DFT results

reduced-density amorphous InGaZnO<sub>4</sub> (ρ = 4.75 g cm⁻³), Zn atom (bonded to 4 O; 2.85 Å from the defect) at an O vacancy (charge 0; the missing O was bonded to 1 In, 1 Ga and 1 Zn; nearest metals In at 1.5 Å, Zn at 1.7 Å, Ga at 2.7 Å, Zn at 2.9 Å and Zn at 3.5 Å) by LAK on r²SCAN geometries (remark: such values missed their lab check; a learned potential made the glass; includes a lasting rearrangement of the glass) => ⁶⁷Zn NMR quadrupolar coupling parameter C_Q 23.0 MHz
amorphous mixed oxide of indium, gallium and zinc in the atomic proportions 1:3:6, Zn atom (bonded to 3 O and 1 H; to 4 O without the defect; 1.65 Å from the defect) at interstitial H (charge -1; as H on metal; nearest metals Zn at 1.6 Å, Zn at 1.6 Å, In at 2.7 Å, Zn at 3.1 Å and Zn at 3.2 Å) by HSE06 on r²SCAN geometries (remark: such values missed their lab check; a learned potential made the glass; usually not the lowest form at this charge; includes a lasting rearrangement of the glass) => ⁶⁷Zn NMR quadrupolar coupling parameter C_Q -13.2 MHz
amorphous mixed oxide of indium, gallium and zinc in the atomic proportions 3:1:2, Zn atom (bonded to 4 O; 3.54 Å from the defect) at an O vacancy holding one H (charge +1; as H on metal; the missing O was bonded to 1 In, 1 Ga and 2 Zn; nearest metals Zn at 2.0 Å, Zn at 2.0 Å, In at 2.5 Å, Ga at 2.9 Å and Ga at 3.2 Å) by r²SCAN (remark: such values missed their lab check; a learned potential made the glass) => ⁶⁷Zn NMR quadrupolar coupling parameter C_Q -14.3 MHz, η<sub>Q</sub> 0.76
amorphous In-Ga-Zn oxide (In:Ga:Zn = 1:1:4), Zn atom (bonded to 4 O at 1.89 to 2.15 Å), defect-free, quenched sample 3 by r²SCAN with semicore states (remark: such values missed their lab check; a learned potential made the glass) => ⁶⁷Zn NMR quadrupolar coupling parameter C_Q -25.4 MHz
amorphous In-Ga-Zn oxide (In:Ga:Zn = 4:2:3), Zn atom (bonded to 4 O; 3.75 Å from the defect) at interstitial H (charge -1; as H on metal; nearest metals Ga at 1.6 Å, Zn at 2.0 Å, In at 2.7 Å, Zn at 3.0 Å and Zn at 3.3 Å) by r²SCAN (remark: such values missed their lab check; a learned potential made the glass; usually not the lowest form at this charge) => ⁶⁷Zn NMR quadrupolar coupling parameter C_Q 22.3 MHz, η<sub>Q</sub> 0.53